short-circuited TiN(001)/KNbO3(001)/TiN(001) heterostructure with KNbO3 in the tetragonal P4mm phase, 17 cation planes thick, ending in KO, rock-salt TiN strained to fit the film, started as one domain, polarity named as it started by r2SCAN+rVV10 (remark: the same calculation in HSE06 missed its lab check; the electrode is strained by up to 6.0%; the film split into two opposed domains, so its polarization and field are only means; carriers spilled into the film in r2SCAN+rVV10, so barriers and fields reflect a pinned band edge, not the interface; rough, as the potential in the film isn't linear) -> electron barrier (interface that the polarization points away from) -0.49 eV, electron barrier (interface that the polarization points toward) -0.47 eV, hole barrier (interface that the polarization points away from) 2.43 eV, hole barrier (interface that the polarization points toward) 2.41 eV
Cr at the (11-23)[1-100] symmetric tilt grain boundary in hcp Ru, substituting for Ru 1.7 Å from the boundary plane, one solute atom per 0.83 nm² by r²SCAN (remark: this method missed its lab check) -> segregation energy from a substitutional site in bulk Ru (negative if bound) -0.24 eV
Ti(CH3)Cl3 on Cl-covered, Si-terminated TiSi2(111) (C54 phase, Cl coverage 10.3 nm⁻²), 1.36 nm² cell by rev-vdW-DF2 (remark: the surface itself rearranges; the layer rearranges into a lower form than its reference; it may split as it lands; the layer has a lower arrangement that the search missed; may include a further rebuilding of the surface) -> net Bader charge on the adsorbate 0.01 e, work function change on adsorption -0.15 eV, highest harmonic wavenumber of the adsorbate 3024 cm-1
aqueous cleavage of the Si-O bond of Si(OSi(OH)3)F2-OSi(OH)3 (a cluster model of SiO2) by HF2⁻, 3 further explicit waters, etchant at 1 mol/L, associative path by ωB97M-V/SMD//B3LYP-D4 (remark: this method missed its lab check; in ωB97M-V/SMD it lies below a neighboring minimum, so is no barrier from that side) -> Gibbs energy of the third transition state relative to the separated reactants (H transfer, 25 °C) -13.9 kJ/mol
amorphous In-Zn oxide (In:Zn = 1:2), In atom (bonded to 5 O; 2.42 Å from the defect) at an O vacancy with one H 3.9 Å away (charge -1; as H on metal; the missing O was bonded to 1 In and 3 Zn; the metals nearest to the vacant site are In at 1.7 Å, Zn at 1.8 Å, In at 2.4 Å, In at 2.5 Å and Zn at 3.2 Å) by r²SCAN (remark: such values missed their lab check, which had only other elements; a learned potential made the glass; it may ionize in a larger cell; metals trap two of the electrons, and in HSE06 such forms are almost never as stable as charge +1; includes a lasting rearrangement of the glass; the sign means little, as η is near 1) -> quadrupole coupling C_Q of ¹¹⁵In -138 MHz, field-gradient asymmetry η 0.92
aqueous-phase first transition state for Ge-Si bond cleavage of GeH(SiH3)(OH)-SiH3, a SiGe cluster model, by OH⁻ in the presence of N(CH3)4⁺, 3 further explicit waters, etchant at 1 mol/L, its parts already together, direct path with no adduct; at this point: Ge-O forms and Ge-Si breaks by B3LYP-D4/C-PCM -> Ge-Si distance (bond to the leaving group) 3.615 Å, magnitude of the imaginary frequency 44 cm-1, Ge-O distance (forming bond) 1.847 Å, angle between the forming bond and the bond to the leaving group 163 degrees
In single atom on free-standing 1L 1H-MoS2 with an opposite-face S divacancy at minimum separation, at 4% biaxial tensile strain by rev-vdW-DF2 on r2SCAN+rVV10 geometries (remark: the same calculation in r2SCAN+rVV10 missed its lab check) -> binding energy (at its deepest site, against the free atom, positive if bound) 2.63 eV, energy relative to an adatom on the pristine sheet (at its deepest site) -0.77 eV
α-quartz silicon(IV) oxide [P3221], O vacancy defect next to Al on the Si site (VO–AlSi), net spin 0 μB at charge +1 and 1 μB at charge 0, in a metastable form at charge 0 by DD-r2SCAN (remark: one charge is never the lowest (negative U); such values missed their lab check) -> vertical emission energy if radiative (electron capture at charge +1) 0.95 eV, vertical photoionization energy (electron release from charge 0) 4.87 eV, vertical emission energy if radiative (hole capture at charge 0) 5.71 eV, vertical photoionization energy (hole release from charge +1) 9.63 eV
amorphous InGaO_x (In/Ga = 3/1), O atom (bonded to 3 In and 1 Ga; 2.70 Å from the defect) at an O vacancy holding two H (charge +2; as one H on metal and a hydroxyl; the missing O was bonded to 3 In and 1 Ga; nearest metals Ga at 2.0 Å, In at 2.1 Å, In at 2.2 Å, In at 2.4 Å and In at 3.6 Å) by LAK on r2SCAN geometries (remark: such values missed their lab check; a learned potential made the glass) -> quadrupole coupling C_Q of ¹⁷O -2.15 MHz
gas-phase reaction SiCl(OH)3 + H2O → Si(OH)4 + HCl by ωB97X-D3(BJ) -> reaction entropy at 298 K and 1 bar -15.8 J/(mol K), zero-point contribution to the reaction enthalpy -3.7 kJ/mol
Si3Ge (P-4m2) with As on 0.521% of the Si sites (1.9×10²⁰ cm⁻³), ordered alloy, periodic array of neutral dopants, site beside 2 Si and 2 Ge, at the undoped r2SCAN lattice, site symmetry mm2, no spin-orbit coupling by TASK on r2SCAN geometries (remark: not checked against measurements; another form is close in energy, and other methods may prefer it; the sampled k-points may miss some valleys) -> Fermi level above the conduction band edge (undoped host with as many electrons in jellium) 0.269 eV
amorphous GaZnO_x (Ga/Zn = 2/1), O atom (bonded to 2 Ga; 2.93 Å from the defect) at an O vacancy (charge 0; the missing O was bonded to 3 Ga; nearest metals Ga at 1.4 Å, Ga at 1.6 Å, Ga at 2.0 Å, Zn at 3.4 Å and Ga at 3.5 Å) by r²SCAN (remark: such values missed their lab check; a learned potential made the glass) -> quadrupole coupling C_Q of ¹⁷O -6.11 MHz, field-gradient asymmetry η 0.42